{"compound": "antiparallel bilayer of Bi2Te3 with its upper layer shifted 5/12 of the cell's long diagonal from AbCaB BaCbA stacking", "system": "sites lettered from the bottom, anions in capitals, AbCaB CbAcB is at 1/3", "method": "r²SCAN+rVV10", "remark": "not checked against measurements", "energy relative to AbCaB CbAcB stacking [meV per unit cell]": 17.02, "vertical distance between the nearest atomic planes of adjacent layers [Å]": 3.184, "Δφ (electrostatic potential in vacuum, above minus below) [mV]": 29.3}